{"compound": "LiCl(100) (Fm-3m) on NdBO3(101) (Pnma)", "method": "r2SCAN+rVV10 with HSE06 band edges", "remark": "4f levels left out", "hole barrier from the film into the substrate [eV]": -0.415, "electron barrier from the substrate into the film [eV]": 1.06}
{"compound": "W6RuC7", "space_group": "P63/mmc", "method": "r²SCAN", "highest magnetic moment on any atom [μ_B]": 0.11, "volume magnetization μ0M [T]": 0.01, "absolute value of the spin polarization at EF [%]": 3}
{"compound": "film of Cu(110) (Fm-3m) on HfS3(001) (P21/m)", "method": "r2SCAN+rVV10", "shortest film–substrate distance [Å]": 2.23, "interface dipole Δ [eV]": -0.640}
{"compound": "Ti2C(100) (Fd-3m) deposited on KCl(100) (Fm-3m)", "method": "r2SCAN+rVV10 with HSE06 band edges", "remark": "this method failed a lab check: a barrier's change between two metals on one substrate", "Schottky barrier height for electrons [eV]": 1.28, "Schottky barrier height for holes [eV]": 5.31}
{"compound": "film of Si(110) (Fd-3m) on Sr3V2O8(01-12) (R-3m)", "method": "r2SCAN+rVV10", "work of separation [J/m2]": 1.40, "shortest film–substrate distance [Å]": 1.75, "interface dipole Δ [eV]": 2.19}
{"compound": "film of In(101) (I4/mmm) on ZnTe(110) (F-43m)", "method": "r2SCAN+rVV10", "remark": "this method failed a lab check: work of separation", "work of separation [J/m2]": 0.424}
{"compound": "AlSb(110) (F-43m) on In4Te3(010) (Pnnm)", "method": "r2SCAN+rVV10 with HSE06 band edges", "hole barrier from the film into the substrate [eV]": -0.451, "electron barrier from the substrate into the film [eV]": 0.637}
{"compound": "TiN(100) (Fm-3m) deposited on CuGaO2(01-12) (R-3m)", "method": "r2SCAN+rVV10 with HSE06 band edges", "remark": "this method failed a lab check: a barrier's change between two metals on one substrate", "Schottky barrier height for electrons [eV]": 0.293, "Schottky barrier height for holes [eV]": 2.15}
{"compound": "film of Ir2Si(010) (Pnma) on B(01-12) (R-3m)", "method": "r2SCAN+rVV10", "remark": "this method failed a lab check: work of separation", "work of separation [J/m2]": 3.47}
{"compound": "film of NaCl(100) (Fm-3m) on GaAs(110) (F-43m), fit 2", "method": "r2SCAN+rVV10", "work of separation [J/m2]": 0.278, "shortest film–substrate distance [Å]": 2.67, "interface dipole Δ [eV]": -1.26}
{"compound": "a-Lu0.6P0.4O1.9/4H-SiC interface", "method": "r²SCAN", "remark": "a learned potential made the glass", "density of the dielectric [g/cc]": 6.33, "high-frequency dielectric constant of the insulator": 2.94}
{"compound": "SrSe(100) (Fm-3m) on MgSe2(100) (Pa-3)", "method": "r2SCAN+rVV10 with HSE06 band edges", "hole barrier from the film into the substrate [eV]": -0.729, "electron barrier from the substrate into the film [eV]": -0.454}